Calculated properties

crystal	space group	system	method	remark	result
interstitial H near the interfaces of the HfO2/SiO2 stack on Si(110)	-	1.7 Å into the amorphous SiO2 from interface 4, the lower (110) face of Si against SiO2, bonded to 1 O at charge +1, bonded to 2 Hf at charge -1	DFT-HSE06	one site in one model; one charge is only metastable; the H stays a proton, with its electrons on the stack's own atoms; a charge may be bound only by the small cell; this method missed its lab check	+1/0 CTL with respect to the VBM of Si 1.51 eV; trap level depth Ec − Et for the +1/0 transition, relative to Ec of silicon -0.38 eV; Fermi level above the amorphous HfO2 VBM at which charge states +1 and 0 have equal formation energy 4.10 eV; E_CBM(a-HfO2) − ε(+1/0) 1.46 eV; Fermi level above the amorphous SiO2 VBM at which charge states +1 and 0 have equal formation energy 4.99 eV; E_CBM(a-SiO2) − ε(+1/0) 2.48 eV
boundary diffusion of O in hcp Ru along the (10-12)[1-210] symmetric tilt boundary	-	-	DFT-r2SCAN	this method missed its lab check	sum of migration energy along [1-210] and any defect formation energy 0.85 eV; sum of migration energy along [10-1-1] and any defect formation energy 2.39 eV; change in diffusion activation energy from bulk to boundary (direction of lowest activation energy) -0.28 eV; ΔQ + E_seg for the direction of lowest activation energy, with ΔQ = Qgb − Q_bulk -1.55 eV
isolated neutral Ne–Mg atom pair	-	lowest electronic state found, head-on collision, vs. center-of-mass energy	scalar-relativistic MP2	not checked against measurements	closest-approach distance at 1000 eV 0.3267 Å; closest-approach distance at 3000 eV 0.1946 Å
wurtzite-type Al0.67Sc0.33N with lanthanum substituted on 8.33% of the cation sites	-	(0001) film, +1% biaxial strain, one Al28Sc16La4N48 SQS, single-domain	DFT-PBEsol	the same calculation in r2SCAN+rVV10 missed its lab check	d33,f (clamped film, out-of-plane) 15.86 pm/V
an O vacancy holding one H in amorphous In-Ga oxide (In:Ga = 1:5)	-	mean over sites	DFT-r2SCAN	a learned potential made the glass; not checked against measurements	lowest elementary-step migration energy of metal-bound H to another metal, charge +1 1.43 eV; lowest Eb, metal-bound H → OH, single hop, charge +1 1.28 eV
bilayer-stepped 4H-SiC(0001), otherwise H-saturated	-	reaction Br* + H* → HBr(g) (recombinative desorption) at two neighbouring atoms of a step's edge (C-Br and C-H), 2.62 nm² surface cell	r2SCAN+rVV10	not checked against measurements	reaction energy including product desorption 3.08 eV
HfZrO4	Pc	rhodium on the hafnium site (Rh(Hf)), atomically ordered alloy, global-minimum geometry for each charge state q	DD-r2SCAN	the supercell may bias an open shell's anisotropy; not checked against measurements	lowest eigenvalue of the elastic dipole tensor in charge state +1, with the Fermi level at the VBM (positive for lattice expansion) -7.0 eV; second-largest principal value of the elastic dipole tensor Pij at q = +1 with the Fermi level at the valence band edge (positive sign for expansion) 0.7 eV; largest principal value of the elastic dipole tensor in charge state +1 with the Fermi level at the VBM (positive for lattice expansion) 7.8 eV
2-QL In2S3 film (α-In2Se3 prototype) with AcBbA–BcCaB stacking and a tetrahedral–tetrahedral interface	-	notation starts at the bottom, capitals mark anions, charge added by symmetric dual gating, carriers thermalized at 300 K, structure kept fixed, step is the potential change from the lower vacuum to the upper, each extrapolated to the plane centered between the outermost atoms	rev-vdW-DF2	the same calculation in r2SCAN+rVV10 missed its lab check	potential step at an electron density of 3×10¹³ cm⁻² -2.5 mV
gaseous CrF	-	-	ωB97M-V//PBE0-D3(BJ)	-	ground-state spin multiplicity, M = 2S + 1 6
gas-phase dissociative ionization e⁻ + NHEt → MeCH=NH⁺ + H + 2 e⁻	-	parent molecule: ethylaminyl radical	r2SCAN-D4//ωB97X-D3(BJ)	not checked against measurements	0 K thermochemical limit for the reaction 10.44 eV
wurtzite-type GaN with boron substituted on 4.17% of the cation sites	-	film orientation (0001), biaxial strain +2%, one Ga46B2N48 SQS, switching path: uniform, via layered hexagonal	HSE06 on r2SCAN+rVV10 geometries	not checked against measurements	energy barrier for polarization reversal 457.8 meV per formula unit
Cu2O(100) with 5.6 bridging OH per 100 Å² (model for the native oxide on copper)	-	reaction Ru(EtCp)2 → Ru(EtCp)* + EtCp* (Ru(EtCp)2 = bis(ethylcyclopentadienyl)ruthenium), A = 1.43 nm², P = 10 Pa	transition-state theory on HSE06-D3(BJ)//r2SCAN+rVV10	r2SCAN+rVV10 missed its lab check on sticking probabilities; the product can fall back, so it assumes a further step that takes 1 s; the saddle may be that of another motion; with estimated vibrations	common logarithm of the net per-site reaction rate in s⁻¹ at 150 °C, competition from other reactions ignored -38.1; common logarithm of the net per-site reaction rate in s⁻¹ at 250 °C, competition from other reactions ignored -33.1; common logarithm of the net per-site reaction rate in s⁻¹ at 350 °C, competition from other reactions ignored -30.0; common logarithm of the net per-site reaction rate in s⁻¹ at 450 °C, competition from other reactions ignored -27.7
gas-phase DEA reaction PdO2 + e⁻ → PdO⁻ + O	-	-	ωB97M-V//ωB97X-D3(BJ)	not checked against measurements; a ground state's spin is unsure; spin-contaminated	0 K thermochemical limit for the reaction 0.88 eV
the reaction Al(CH3)3Br* → Al(CH3)3* + Br* on Al-terminated Al3Ti(110)	-	-	harmonic transition-state theory on RPBE//rev-vdW-DF2	only an estimate, as no saddle converged	decadic logarithm of the forward rate coefficient in s⁻¹ at 200 °C 12.1; decadic logarithm of the forward rate coefficient in s⁻¹ at 300 °C 12.4; decadic logarithm of the forward rate coefficient in s⁻¹ at 400 °C 12.6; lg(k_rev/s⁻¹) at 300 °C, site-normalised, unit coverages 12.6
tetragonal P42/nmc ZrO2 with Sr and Mo substituting 3.12% and 3.12% of the cations, respectively	-	fully relaxed, single Zr30SrMoO64 SQS	r2SCAN+rVV10	-	average transverse effective charge Z*T of Sr 2.57 e; average transverse effective charge Z*T of Zr 5.46 e; average transverse effective charge Z*T of Mo 5.69 e; average transverse effective charge Z*T of O -2.69 e
amorphous In-Ga-Zn oxide (In:Ga:Zn = 1:3:6)	-	In atom (bonded to 6 O at 2.02 to 2.37 Å), defect-free, quenched sample 3	HSE06 on r2SCAN geometries	such values missed their lab check, which had only other elements; a learned potential made the glass	¹¹⁵In quadrupole coupling C_Q (eQV_zz/h) -315 MHz
pristine AlN(10-10)	-	surface Al atom (bonded to 3 N, and to C of the adsorbate; level with the adsorbate-free surface's top heavy atom) beside intact adsorbed AlMe2Cl, surface concentration Γ = 1.08 nm⁻²	PBEsol ΔSCF on r2SCAN+rVV10 geometries	its lab check passed, but had no case like this; its calibration, in a metal, may not carry over; at best metastable, as a reacted form is lower	Al 2p3/2 binding energy (referenced to the vacuum level of the adsorbate-free surface, calibrated to one measured line) 78.20 eV
V_O with added N near the a-Al2O3/a-InGaZnO4 interface	-	at a depth of 5.1 Å in amorphous Al2O3 from interface 2	DFT-HSE06	one site in one model; this method missed its lab check	isotropic 14N hyperfine parameter at the most spin-polarized atom in charge state 0 17.3 MHz
Si–Sn bond oxidation in SiH3-SnH3 (SiGeSn cluster model) by aqueous H2O2	-	microsolvated by 3 additional H2O, c(etchant) = 1 mol/L, oxidation in multiple steps	DLPNO-CCSD(T)/CBS//B3LYP-D4 plus ωB97M-V/SMD solvation	this method missed its lab check	reactant-complex free energy at 25 °C, referenced to the free reactants 32.8 kJ/mol; free energy of activation for the first step (Si–O bond formation with Si–Sn bond scission and H transfer) measured from the separated reactants at 25 °C 111.4 kJ/mol; ΔG of the intermediate vs. separated reactants (bond broken, new group bound to the center, 25 °C) 91.3 kJ/mol; Gibbs energy of the second transition state relative to the separated reactants (Sn-O forms, O-O breaks and 2 H transfers, 25 °C) 121.4 kJ/mol; product-complex free energy at 25 °C, referenced to the free reactants -415.4 kJ/mol
a-SiO2 slab with 4.1 surface OH per nm²	-	reaction [C2H3O2]* + RuCp2 → C5H5* + [C2H3O2]Ru(C5H5) (RuCp2 = bis(cyclopentadienyl)ruthenium) at a full inhibitor layer of acetic acid (bound by AcOH + OH* → C2H3O2* + H2O; 3.4 per nm²), less one molecule per cell,, 1.45 nm² supercell	rev-vdW-DF2//r2SCAN+rVV10	not checked against measurements; from a constrained structure, not a true saddle; one patch of a glass that a learned potential made; the slab has a lower form	transition-state energy relative to the separated reactants 2.31 eV; activation barrier from the adsorbed state 2.87 eV
(110) face of silicon in which every outermost atom carries one hydrogen atom	-	B2H6 adsorbed, A = 1.25 nm², P = 10 Pa	transition-state theory on ωB97M-V//r2SCAN+rVV10	not checked against measurements	base-10 logarithm of the equilibrium fractional coverage of the intact adsorbate at 250 °C, without reactions -8.5
bare Mo(110)	-	reaction MoO2Cl2 → MoO2Cl* + Cl* at a full inhibitor layer of trimethoxy(propyl)silane (bound by Si(nPr)(OMe)3 → SiC5H13O2* + CH2O* + ½ H2; 2.0 per nm²), less one molecule per cell,, 1.54 nm² cell	r2SCAN+rVV10	not checked against measurements; an unconfirmed saddle	transition-state energy relative to the separated reactants -5.15 eV; activation barrier from the adsorbed state 0.26 eV
silicon-doped tetragonal HfO2 (P42/nmc) with 6.25% of cation sites taken by Si and 3.12% of O sites empty without charge compensation	-	fully relaxed, single Hf30Si2O62 SQS	DFT-HSE06	not checked against measurements; the tetragonal cell is distorted, and is tetragonal only on average	theoretical bandgap (counting any defect levels) 1.93 eV
the gas-phase dissociation pyrrolidine → C4H8N (SMILES [CH]1CCCN1) + H	-	-	r2SCAN-D4//ωB97X-D3(BJ)	not checked against measurements	dissociation energy at 0 K 3.58 eV